Computed values

- AlN, Sc at the Al position complexed with Zr at the Al position (ScAl–ZrAl), charge-state-specific ground-state geometry: r2SCAN (remark: not checked against measurements) relaxation volume ΔV<sub>rel</sub> of the +1 charge state, Fermi energy at the valence band edge 15.5 Å3, relaxation volume in charge state +1 with the Fermi level at the conduction band minimum 22.3 Å3, dE_f/dε_∥ ((001) biaxial strain, tension positive, charge state +1, E<sub>F</sub> = E<sub>VBM</sub>) -321 meV/%, minimum ∂E<sub>form</sub>/∂ε over orientations, uniaxial tension along [100] with lateral relaxation, charge state +1, Fermi level at E<sub>v</sub> -119 meV/%, upper limit over orientations of the formation energy vs. tensile strain slope, uniaxial stress along [100], charge +1, Fermi energy at the valence band edge -112 meV/%
- Q³ α-cristobalite SiO<sub>2</sub>(101) surface (4.9 SiOH nm⁻²), band of the Si-O stretch of OH bonded to Si (mixed with the motion of the slab's own bonds; bend of OH bonded to Si; 7 modes per cell) at the reacting site before the step Hf-O-H* + HfCl4 → Hf-O-HfCl3* + HCl (earlier: HfCl4 binds at O-H and loses Cl as HCl, then H2O replaces the grafted group's Cl with OH, releasing HCl (three times)), lateral cell size 1.6 nm²: PBEsol (remark: such values missed their lab check in r2SCAN+rVV10) intensity-weighted band centre (harmonic) 926 1/cm
- HCN* → CH* + N* on Si-terminated tetragonal WSi<sub>2</sub>(112) with 14.5 preadsorbed Si atoms/nm², simulation cell of 1.24 nm² in the surface plane: optB88-vdW//rev-vdW-DF2 (remark: not checked against measurements; an adsorbed state may be short-lived; the search may have missed a lower arrangement of the layer) reaction energy at infinite separation of the adsorbed species -1.90 eV
- OsSi [Pm-3m], free-standing 0.94 nm diameter [111] nanowire, 28 atoms per repeat, as Os14Si14, 300 K, current along the wire: PBEsol on rescaled r²SCAN geometries (remark: not checked against measurements) ballistic conductance G<sub>b</sub> 6.76 G₀, Sharvin conductance per unit area 0.751 ×10¹⁵ S/m², ballistic G/A as a fraction of the bulk value 1.55, conductivity normalised by its bulk value at the same constant τ 0.459
- the reaction IrCp(CO)2* → Ir(CO)2* + (Cp)* on Ir(111) precovered with 7.4 O per nm², 1.61 nm² cell: rev-vdW-DF2 (remark: this method missed its lab check on clean surfaces' barriers; the barrier may be far too high, as the path may not begin at the reactant's lowest pose; DFT didn't follow the whole path) reaction barrier measured from the adsorbed reactant 1.16 eV, apparent activation barrier, referenced to the gas-phase reactant -1.17 eV
- gaseous SiCpMe2, name: (cyclopentadienyl)dimethylsilicon: G0W0@ωB97X-D3(BJ)//ωB97X-D3(BJ) (remark: not checked against measurements) ionization energy of occupied level 13, counted from the highest, degenerate levels grouped 15.3 eV, ionization energy of occupied level 14, counted from the highest, degenerate levels grouped 15.7 eV, ionization energy of occupied level 15, counted from the highest, degenerate levels grouped 17.1 eV, ionization energy of occupied level 16, counted from the highest, degenerate levels grouped 17.8 eV, ionization energy of occupied level 17, counted from the highest, degenerate levels grouped 18.1 eV, ionization energy of occupied level 18, counted from the highest, degenerate levels grouped 22.1 eV
- fluorite CeO<sub>2</sub>, Se at the O position (SeO): r2SCAN d<sub>min</sub>(Se–O), q = +6 1.76 Å, magnitude of the Se displacement from its lattice site for defect charge +6 2.03 Å, d<sub>min</sub>(Se–Ce), q = 0 2.62 Å, magnitude of the Se displacement from its lattice site for defect charge 0 0.01 Å
- InAl7N8 [Cm], Pd on In's site, an ordered alloy: r2SCAN d<sub>min</sub>(Pd–N), q = +2 1.98 Å, magnitude of the Pd displacement from its lattice site for defect charge +2 0.09 Å, d<sub>min</sub>(Pd–N), q = +1 2.01 Å, magnitude of the Pd displacement from its lattice site for defect charge +1 0.05 Å, d<sub>min</sub>(Pd–N), q = 0 2.08 Å, magnitude of the Pd displacement from its lattice site for defect charge 0 0.02 Å